DFT results

Q: What does r2SCAN give for MgZr$_{5}$Zn$_{4}$ in P4/mmm, No. 123?
A: The a is 3.351 Å, the lattice constant c is 16.95 Å, the density is 6.475 g/cc, the average nearest-neighbor distance is 2.895 Å and the separation of the closest pair of atoms is 2.877 Å.

Q: What does HSE12s give for a free-standing 2D crystal of TaSn$_{3}$S$_{2}$Se$_{6}$ in P2/m, No. 10 (1 layer) (remark: doubtful)?
A: The work function is 5.46 eV.

Task: estimate the vdW-DF2 result for a sheet of TaMoSe4 in Pmma (1 layer) (remark: doubtful: it includes the strain energy of another functional's geometry).
Answer: ΔE$_{f}$ -0.45 eV atom⁻¹

Task: estimate the r2SCAN result for MoNi2Si3 in Pmc21.
Answer: a 3.414 Å, lattice parameter b 8.658 Å and lattice constant c 5.187 Å

Q: What does r2SCAN+SOC give for the (101) surface of Ag$_{3}$Cu in P4/nmm, No. 129 (8.4 Å film)?
A: The mean density of states in a window of roughly ±0.2 eV centred on E$_{F}$ is 0.349 states/eV per atom.

Q: What does r2SCAN give for the (110) surface of K$_{2}$Pd$_{2}$CoS$_{4}$ in Fmmm, No. 69 (10.5 Å film)?
A: The maximum local spin moment is 1.826 μ_B.

Q: What does PBEsol give for Cd$_{3}$ZnSe$_{2}$Te$_{2}$ in R3m, No. 160?
A: The calculated max. energy gap near E$_{F}$ is 0.203 eV and the calculated ε(lowest unoccupied) − ε(highest occupied) is 0.203 eV.

Q: What does r2SCAN+rVV10+SOC give for the (100) surface of Ba2MgS2I2 in I4/mmm (5.0 Å film)?
A: The ionisation energy is 5.83 eV.

Task: estimate the HSE06 result for a neutral Se-site vacancy (next to 6 Pb) in Pb$_{3}$Sn$_{2}$S$_{3}$Se$_{2}$ in Cm, No. 8 (30-atom cell, from the pure elements).
Answer: energy of formation 2.08 eV

Q: What does PBEsol give for Ba$_{12}$Al$_{2}$Zn in I4/m, No. 87?
A: The V/N is 47.1 Å³/atom.

Q: What does LDA give for a free-standing 2D crystal of Ga$_{2}$SeS in R3m, No. 160 (3 layers)?
A: The cleavage energy is 0.15 J/m².

Q: What does TASK give for neutral P on the Zn site in AcZn$_{2}$PN$_{4}$ in I-42m, No. 121 (32-atom cell)?
A: The net magnetic moment of the simulation cell (spin only) is 0.999 μ_B and the maximum local spin moment is 0.275 μ_B.

Q: What does SevenNet-l3i5 (machine-learned potential) give for the neutral P self-interstitial in In$_{2}$AlP$_{3}$ in C222, No. 21 (24-atom cell, from the pure elements)?
A: The energy of formation is 2.39 eV.

Task: estimate the PBEsol result for the (001) surface of CuTa2O6 in P-1 (5.9 Å film) (remark: not the ground state).
Answer: ionisation energy 4.97 eV

Q: What does HSE06 give for a neutral Sc vacancy in Sc3ZnO in Pm-3m (40-atom cell, from the pure elements) (remark: doubtful: it includes the strain energy of another functional's geometry)?
A: The energy of formation is 1.17 eV.

Q: What does PBEsol give for substitutional Ir on the Rh site in Sc$_{3}$Rh$_{2}$In$_{3}$ in P-62m, No. 189 (1 in 6)?
A: The mean density of states in a window of roughly ±0.4 eV centred on E$_{F}$ is 0.608 states/eV per atom.

Task: estimate the LDA result for the neutral Zr self-interstitial in Zr$_{2}$C in P-3m1, No. 164 (27-atom cell).
Answer: mean density of states in a window of roughly ±0.4 eV centred on E$_{F}$ 0.875 states/eV per atom

Q: What does r2SCAN give for a thin (100)-oriented layer of Mn$_{2}$Pt$_{5}$Zn (about 8 Å thick ({110} on the underlying cubic axes), with Cr for the outermost Mn)?
A: The net magnetization is 1.08 μB per atom.

Task: estimate the PBEsol result for a (110) film of Sr2Sn2Bi (about 9 Å thick (on the ordered crystal's own axes), with Cd for the outermost Sn) (remark: doubtful).
Answer: mean density of states in a window of roughly ±0.2 eV centred on E$_{F}$ 0.603 states/eV per atom

Q: What does HSE06 give for substitutional vanadium on the Sn site in stannite Cu$_{2}$HgSnSe$_{4}$ in I-42m, No. 121 (1 in 5)?
A: The calculated max. energy gap near E$_{F}$ is 0.517 eV, the calculated ε(lowest unoccupied) − ε(highest occupied) is 0.517 eV, the net magnetic moment of the simulation cell (spin only) is 1 μ_B and the maximum local spin moment is 1.484 μ_B.
In experiments on undoped Cu2HgSnSe4 (tetragonal, I-42m), the band gap is 0.17 eV.

Q: What does HSE06+D3 give for CaBiBS4 in C2/m?
A: The a is 12.98 Å, the lattice parameter b is 6.126 Å, the lattice constant c is 8.602 Å, the density is 3.941 g/cc, the average nearest-neighbor distance is 2.143 Å and the cell angle beta (conventional cell) is 107.0 °.

Q: What does PBEsol give for the (010) surface of KO$_{3}$I in P2$_{1}$/m, No. 11 (9.6 Å film)?
A: The EA is 3.05 eV.

Task: estimate the PBEsol result for the (010) surface of CaAgSb in Pnma, No. 62 (4.6 Å film).
Answer: EA 3.46 eV

Task: estimate the r2SCAN result for substitutional W on the Ag site in AgAlTe$_{2}$ in I-42d, No. 122 (1 in 8).
Answer: a 6.354 Å, lattice constant c 12.14 Å and per-atom volume change ΔV/V$_{0}$ -0.284 %

Task: estimate the r2SCAN result for CsLiI$_{2}$ in Immm, No. 71.
Answer: average electron effective mass 0.38 m₀

Task: estimate the HISS result for substitutional Hf on the Sr site in Sr$_{2}$Cu$_{4}$GeAs$_{3}$ in C222, No. 21 (1 in 6).
Answer: mean density of states in a window of roughly ±0.4 eV centred on E$_{F}$ 0.134 states/eV per atom

Q: What does r2SCAN give for Co$_{2}$Ru$_{4}$Ge$_{2}$Si in Amm2, No. 38?
A: The mean density of states in a window of roughly ±0.4 eV centred on E$_{F}$ is 0.742 states/eV per atom, the spin polarisation in the vicinity of the Fermi level is -29.86 % and the maximum local spin moment is 1.991 μ_B.

Task: estimate the rVV10 result for Te substituting for Nb in 2H-NbSe2 in P63/mmc (1 in 8).
Answer: mean density of states in a window of roughly ±0.4 eV centred on E$_{F}$ 0.639 states/eV per atom

Q: What does PBEsol give for Mn$_{3}$Si$_{4}$ in I4/mmm, No. 139?
A: The single-crystal elastic constant C33 is 426.4 GPa, the single-crystal elastic constant C44 is 80.23 GPa, the maximum local spin moment is 0.000 μ_B, the Poisson's ratio (Voigt–Reuss–Hill average) is 0.297, the v$_{L}$ (polycrystal) is 7.829 km s⁻¹ and the transverse elastic wave velocity in the polycrystal is 4.210 km s⁻¹.

Q: What does HSE06 give for a thin (001)-oriented layer of CaIn$_{2}$Ir$_{4}$Ge$_{4}$ (about 13 Å thick (on the ordered crystal's own axes), with Sn for the outermost Ge)?
A: The calculated energy gap is 0.00 eV.

Q: What does r2SCAN give for a neutral O-site vacancy (site 3 of 5) in V$_{2}$O$_{5}$ in Cc, No. 9 (28-atom cell)?
A: The net magnetic moment of the simulation cell (spin only) is 2 μ_B.

Q: What does HSE06 give for a thin (001)-oriented layer of MgZrSb (about 7 Å thick (on the ordered crystal's own axes), with Lu for the outermost Mg)?
A: The mean density of states in a window of roughly ±0.2 eV centred on E$_{F}$ is 0.629 states/eV per atom.